Calculations on the molybdenum oxide MoO3 [P2_1/m] with r²SCAN+rVV10 yield a mass density of 4.40 g/cm³, an energy relative to competing phases of 66 meV/atom, a crystal binding energy relative to isolated atoms of 5.67 eV atom⁻¹ and a density of states at the Fermi level of 0.11 per eV per atom. As measured, MoO3 (orthorhombic, Pnma) has a density of 4.692 g/cm³ and a cohesive energy of 2136 kJ/mol (atomization energy at 0 K).

With DFT-r2SCAN, we obtain for the Tb-Pd-Cd compound TbPd2Cd4 [I4/mmm] a mass density of 9.82 g/cm³, an energy relative to competing phases of 129 meV/atom and a density of states at the Fermi level of 0.44 per eV per atom.

With r²SCAN+U, we obtain for the iron oxide FeO2 [C2/m] a mass density of 4.21 g/cm³.

With r²SCAN+U, we obtain for KCr3(SO4)2(OH)6 [R-3m] a mass density of 3.12 g/cm³ and an energy relative to competing phases of -24 meV/atom.

With DFT-r2SCAN, we obtain for HfMn6Sn5Sb [P-6m2] a mass density of 8.46 g/cm³, a crystal binding energy relative to isolated atoms of 3.53 eV atom⁻¹ and a density of states at the Fermi level of 0.791 per eV per atom.

Calculations on the Lu-Ni-Ga compound LuNiGa2 [Cmcm] with DFT-r2SCAN yield a mass density of 9.54 g/cm³, an energy relative to competing phases of -44 meV/atom, a crystal binding energy relative to isolated atoms of 4.35 eV atom⁻¹ and a density of states at the Fermi level of 0.33 per eV per atom.

With DFT-r2SCAN, we obtain for Li8Sb2O9 [P-1] (no spin) a mass density of 4.02 g/cm³ and a crystal binding energy relative to isolated atoms of 4.31 eV atom⁻¹.

Calculations on the cesium magnesium hydride Cs2MgH4 [I4/mmm] with DFT-r2SCAN yield a mass density of 3.57 g/cm³, an energy relative to competing phases of 6 meV/atom and a crystal binding energy relative to isolated atoms of 2.10 eV atom⁻¹.

Calculations on the Zr-Fe-Al compound Zr2FeAl3 [R-3m] with DFT-r2SCAN yield a mass density of 5.20 g/cm³, an energy relative to competing phases of 6 meV/atom, a crystal binding energy relative to isolated atoms of 4.97 eV atom⁻¹ and a density of states at the Fermi level of 0.74 per eV per atom.

Calculations on the titanium tantalum gallium carbide TiTaGaC [P6_3mc] with DFT-PBE yield a mass density of 9.19 g/cm³, a crystal binding energy relative to isolated atoms of 6.67 eV atom⁻¹ and a density of states at the Fermi level of 0.30 per eV per atom.

With r²SCAN+D4, we obtain for Zn2GaSbN4 [Pmn21] a mass density of 6.39 g/cm³ and an energy relative to competing phases of 8 meV/atom.

With r²SCAN+rVV10, we obtain for the calcium hafnium molybdenum oxide CaHfMoO6 [P2_12_12] a mass density of 5.92 g/cm³, an energy relative to competing phases of 62 meV/atom and a crystal binding energy relative to isolated atoms of 6.64 eV atom⁻¹.